When Nb<sub>Si</sub> in low quartz (SiO<sub>2</sub>) (total spin moment of 2 μB in the -1 charge state and 1 μB in the -2 charge state) is calculated with HSE06 (remark: a lower electronic state was found; from an extrapolated curve; such values missed their lab check), the lattice relaxation energy in charge state -2, starting from the relaxed structure of charge state -1 is 3.09 eV.

When an O atom (bonded to 1 In and 2 Zn; 3.61 Å from the defect) at interstitial H (charge -1; as a hydroxyl; nearest metals In at 2.7 Å, In at 2.8 Å, Ga at 3.2 Å, In at 3.5 Å and Zn at 3.5 Å) in a-InGaZnO<sub>4</sub> (cooling rate 270 K/ps) is calculated with HSE06 on r2SCAN geometries (remark: such values missed their lab check; a learned potential made the glass; it may ionize in a larger cell; metals trap two of the electrons, and in HSE06 such forms are almost never as stable as charge +1), the ¹⁷O NMR quadrupolar coupling parameter C_Q is 4.85 MHz.